{"compound": "LaLuS2", "space_group": "P4/mmm, no. 123", "method": "HISS", "calculated band gap [eV]": 0.00}
{"compound": "InHfSb", "space_group": "P4/nmm, no. 129", "method": "WC", "calculated band gap [eV]": 0.00}
{"compound": "MgZr2Rh3", "space_group": "P4/mmm, no. 123", "method": "HSE06 hybrid DFT", "calculated band gap [eV]": 0.00}
{"compound": "AlBN2", "space_group": "P-4m2, no. 115", "method": "GGA-PBEsol", "calculated band gap [eV]": 2.45}
{"compound": "Y2Ru4Ge2AsP", "space_group": "Amm2, no. 38", "method": "HSE06 hybrid DFT", "calculated band gap [eV]": 0.00}
{"compound": "BaPb3Sb2O", "space_group": "I4mm", "method": "HSE06 hybrid DFT", "calculated band gap [eV]": 0.36}
{"compound": "SbNSe", "space_group": "P2_1/c, no. 14", "method": "rVV10", "calculated band gap [eV]": 0.97}
{"compound": "BaScF5", "space_group": "P4/mmm, no. 123", "system": "on the lattice of BaYF5", "method": "GW (G₀W₀@PBE)", "calculated band gap [eV]": 8.24}